With DFT (r2SCAN), we obtain for shandite-type Co3InSnS2 a shear modulus of 72 GPa and a Young's modulus of 178 GPa.